compound & symmetry & method & vibrational free energy F_vib at T = 50 K [meV atom⁻¹] & vibrational free energy F_vib at T = 100 K [meV atom⁻¹] & vibrational free energy F_vib at T = 200 K [meV atom⁻¹] & vibrational free energy F_vib at T = 298 K [meV atom⁻¹] & vibrational free energy F_vib at T = 600 K [meV atom⁻¹] & vibrational free energy F_vib at T = 1000 K [meV atom⁻¹] \\
\hline
C2H5N3OS & P21/c & r2SCAN+rVV10 & 203 & 201 & 195 & 184 & 130 & 20 \\
Rh2(SeO3)3 & P63/m & r2SCAN & 71 & 69 & 60 & 43 & -43 & -211 \\
alpha-CdCrO4 & - & r2SCAN & 71 & 69 & 57 & 38 & -57 & -236 \\
Rb2PdC2 & P-3m1 & r2SCAN & 53 & 47 & 23 & -11 & -152 & -395 \\
Ag2ScInS4 & I-4 & r2SCAN & 32 & 26 & 2 & -31 & -177 & -428 \\
ScIn2AlO6 & R3 & r2SCAN & 69 & 68 & 61 & 47 & -32 & -193 \\
Zn(NO3)2 & Pa-3 & r2SCAN & 104 & 102 & 91 & 75 & -6 & -161 \\
Sr2MnSi2O7 & P-421m & r2SCAN+U & 76 & 74 & 64 & 46 & -42 & -212 \\
EuCl2 & Pnma & r2SCAN+rVV10 & 24 & 19 & -5 & -41 & -193 & -455 \\
LaZnAsSe & R-3m & r2SCAN+rVV10 & 23 & 17 & -8 & -44 & -199 & -465 \\
AgInTe2 & P-4m2 & r2SCAN+rVV10 & 16 & 7 & -26 & -71 & -252 & -553 \\
YSiO & R-3m & r2SCAN & 54 & 53 & 43 & 25 & -70 & -253 \\